DFT results

Calculations on interstitial C (charge -1; spin moment 1 μB; 0.4 Å into the amorphous SiO2 from the interface at the C face (000-1) of 4H-SiC; nearest its centre are C at 0.0 Å, O at 1.4 Å and C at 1.4 Å) in a stack of 4H-SiC with SiO₂ films on its polar faces (model 3) with PBEsol on HSE06 geometries (remark: atoms' shifts narrowly missed their lab check; one small model of the interface; a lower structure may be missing) yield an initial-state ΔBE(C 1s) due to the defect (avg. of 2 atoms, 3.1 Å from defect center) of -0.46 eV.